Simulation summary

1. CrB-type MnB: PBEsol+SOC DOS within ~0.4 eV of EF 0.622 states/eV per atom, maximum spin magnetic moment on a single atom 1.830 μB, maximum absolute local orbital moment 0.018 μB
2. (101)-oriented Ca5Mg4Y surface (space group P4/mmm, tetragonal), film thickness 3.8 Å: HSE06 calculated VBM–CBM gap 0.00 eV
3. Mo2Si3C5 (space group Imm2): HSE06 DOS within ~0.2 eV of EF 0.147 states/eV per atom
4. Hf2TiSe3Te3 (space group P3m1), P substituting for Te (site 3 of 3), 1 in 12: r2SCAN+D3(BJ) DOS within ~0.4 eV of EF 0.195 states/eV per atom
5. SnGe3Si10 (space group R3m), In substituting for Si (site 7 of 10), 1 in 30: r2SCAN ΔE_sub 0.90 eV
6. (110)-oriented NbN surface (space group I41md, tetragonal), film thickness 4.1 Å: HSE06 calculated VBM–CBM gap 0.00 eV; vs measured: bulk NbN (phase not stated): band gap = 0 eV (a metal, no gap)
7. Sr5Ca2 (space group C2/m), neutral Sr vacancy (site 3 of 3), 28-atom cell: r2SCAN DOS within ~0.4 eV of EF 1.217 states/eV per atom
8. Ba3MnGe2O8 (space group P-3m1, trigonal), neutral vacant O site (2-fold site), 28 atoms per supercell: r2SCAN mean radial displacement of the defect's first coordination shell (positive outward) -0.226 Å, maximum displacement of a host atom from its unrelaxed position 0.226 Å
9. MgCdZn2S4 (space group I-42m): TASK electron band mass 0.27 m_e
10. (100)-oriented InGaNSb surface (space group Pmn21, orthorhombic), film thickness 11.5 Å: HISS (remark: doubtful: this k-mesh is coarse for a metal) CBM depth below vacuum 4.08 eV
11. ordered Si0.5Ge0.1875Sn0.3125 (space group P1, triclinic), neutral vacant Si site (site 6 of 8), 32-atom simulation cell, with respect to the elemental phases: SevenNet-l3i5 (machine-learned potential) (remark: doubtful: a label or description may not fit the structure that was computed) energy of formation 0.73 eV
12. (100)-oriented Na2ZnSiSe4 surface (space group I-4, tetragonal), film thickness 10.0 Å: r2SCAN ionization energy 5.99 eV